Calculated properties

When antipolar orthorhombic (Pbca) HfO2 with Gd on 3.12% of the cation sites, Sc on 3.12% of the cation sites and compensating vacancies on 1.56% of the O sites (stress-free, one quasi-random Hf30GdScO63 cell) is calculated with DFT (r2SCAN) (remark: not checked against measurements), the shortest edge of the pseudocubic cell is 5.026 Å, the middle edge of the pseudocubic cell is 5.076 Å and the longest edge of the pseudocubic cell is 5.239 Å.